First-principles data

crystal & space group & method & remark & highest zone-center phonon frequency [cm-1] \\
\hline
ZrCu$_{2}$Ga & P6$_{3}$/mmc & PET-MAD-S 1.6 (machine-learned potential) & without LO-TO splitting & 231 \\
V2GaSi & P63/mmc & PBEsol & without LO-TO splitting & 466 \\
GaHfZr$_{2}$N$_{4}$ & P2/m & SevenNet-l3i5 (machine-learned potential) & without LO-TO splitting & 530 \\
Hf$_{2}$RuPdP$_{2}$ & I$\bar{4}$2d & PET-MAD-S 1.6 (machine-learned potential) & without LO-TO splitting & 307 \\
Mg3PdGa2Al3 & P-62m & r2SCAN & without LO-TO splitting & 305 \\
WCo$_{2}$Pt & P4/mmm & SevenNet-0 (machine-learned potential) & without LO-TO splitting & 206 \\
HgVC$_{4}$N$_{4}$S$_{4}$ & I$\bar{4}$ & MACE-MPA-0 (machine-learned potential) & doubtful: it relaxed to a cell whose proportions differ from the given one's by over 8%; without LO-TO splitting & 2031 \\
ScPd$_{5}$As & P4/mmm & HSE06 & without LO-TO splitting & 242 \\